Computed values

Crystal; Functional; d(Ga-I) to the leaving ligand in the reactant [Å]; Total Mayer-Wiberg bond order to the leaving ligand; Relaxed bond force constant k_relaxed for the bond that dissociates [N/m]; Q_Bader(L), L = leaving ligand, reactant geometry [e]; Electronic dissociation energy to unrelaxed fragments [kJ mol⁻¹]
gas-phase reaction GaHI2 → GaHI + I; PBE0-D3(BJ); 2.469; 1.14; 170; -0.41; 328